Computed values

crystal  space group  system  theory  remark  result
amorphous SiO2 with 4.1 OH per nm²  -  tricarbonyl(1,3-cyclohexadiene)ruthenium adsorbed on a full inhibitor layer of trimethoxy(propyl)silane (bound by Si(nPr)(OMe)3 + H* → SiC5H13O2* + CH4O; 2.8 per nm²), 1.45 nm² cell  ωB97M-V//r2SCAN+rVV10  not checked against measurements; one patch of a glass that a learned potential made; the slab has a lower form  molecular adsorption energy (negative if bound) -0.66 eV
C15 LaRh$_{2}$  -  r2SCAN-relaxed structure  r²SCAN  -  mean Fermi velocity 4.87 ×10⁵ m/s
reaction CH3C(CH2)C(CH3)CH3* → dmbd* + H* on Al-terminated RuAl(100)  -  dmbd: 2,3-dimethylbutadiene  rev-vdW-DF2  this method missed its lab check  activation barrier from the adsorbed reactant 1.16 eV
gas-phase dissociation SiH(NMe2) → Si(NMe2) + H  -  -  PBE0-D3(BJ)//ωB97X-D3(BJ)  not checked against measurements  bond dissociation energy at 0 K 3.05 eV
hydrogenated amorphous silicon carbonitride (SiCN:H) with 39% H (modelled as Si36N22C28H54)  -  reaction Si-N + NH3 → Si-NH2 + H-N of one molecule with one Si-N bond, at one 1.77 Å bond picked for a low transition state, with the attacked Si bonded to 3 N and 1 C, and the leaving N to 3 Si at angles of 118° and 122° to the bond, at the transition state  r2SCAN+rVV10  the glass is a bond-switching model  Bader charge of the attacked Si 2.99 e; Bader charge of the leaving N -2.20 e; Bader charge of the molecule's N -1.46 e; Bader charge of the transferred H 0.49 e
P42/nmc-phase Hf$_{0.5}$Zr$_{0.5}$O$_{2}$ whose cation sites are 6.25% Pb and whose O sites are 3.12% vacant, the vacancies compensating the dopant  -  unstressed, disorder represented by a single Hf$_{15}$Zr$_{15}$Pb$_{2}$O$_{62}$ quasirandom cell  LDA  the same calculation in r2SCAN+rVV10 missed its lab check; the tetragonal cell is distorted, and is tetragonal only on average  mean static permittivity (at fixed strain) 29.3; lowest principal static permittivity (at fixed strain) 25.7; middle principal static permittivity (at fixed strain) 27.8; highest principal static permittivity (at fixed strain) 34.4
amorphous oxide with a metal composition of In:Ga:Zn = 2:1:1  -  Zn atom (with a share of the trapped electrons; neighbours O at 2.00, 2.00 and 2.02 Å; nearest metal In at 2.85 Å; 1.43 Å from the defect) at an O vacancy (charge 0; the missing O was bonded to 2 In, 1 Ga and 1 Zn; nearest metals Zn at 1.4 Å, In at 2.3 Å, In at 2.4 Å, Ga at 2.4 Å and Zn at 3.5 Å)  LAK on r2SCAN geometries  such values missed their lab check; a learned potential made the glass; it may ionize in a larger cell; the sign means little, as η is near 1  quadrupole coupling C_Q of ⁶⁷Zn -15.9 MHz; field-gradient asymmetry η 0.93
CH$_{3}$NCH$_{2}$/Ir(111)  -  -  RPBE//rev-vdW-DF2  the same calculation in rev-vdW-DF2 missed its lab check  adsorption energy (negative if bound) -0.85 eV; formation energy (against CH4(g), NH3(g) and H2(g)) 2.47 eV
yttrium (Y)  P6$_{3}$/mmc  I$_{1}$ stacking fault on (0001)  r²SCAN  rough  expansion normal to the fault 0.06 Å
H_O in a-InGaO (In:Ga = 1:2)  -  -  DD-PBE0  a learned potential made the glass; not checked against measurements; some of its traps are shallow in r2SCAN, and may ionise in a larger cell  standard deviation over sites of the transition level (+1/-1) 0.30 eV; standard deviation over sites of the transition level (+1/-1, after any downhill hop at each charge) 0.28 eV
bare C54-TiSi2(001)  -  reaction Hf(NMe2)4 → Hf(NMe2)3* + NMe2* (Hf(NMe2)4 = tetrakis(dimethylamido)hafnium), 1.57 nm² cell, gas at 10 Pa  transition-state theory on rev-vdW-DF2//r2SCAN+rVV10  this method missed its lab check on sticking probabilities; the slab has a lower form  Arrhenius activation energy of the reaction from the adsorbed state (250 °C) 0.59 eV; log10 of the rate constant of the reaction from the adsorbed state in s⁻¹ (250 °C) 7.0; log10 of the reverse rate constant in s⁻¹ (250 °C) 4.4; log10 of the forward rate per site in s⁻¹, ignoring the reverse reaction (250 °C) 4.1
metallic silver (Ag)  Fm-3m  Co$_{\mathrm{Ag}}$ defect  r²SCAN  -  relaxation volume (216-site supercell) -4.6 Å³; distance from the defect atom to the nearest Ag atom 2.86 Å; Bader charge of the Co defect atom 0.32 e; local magnetic moment of the Co defect atom along the cell's 2.02 μB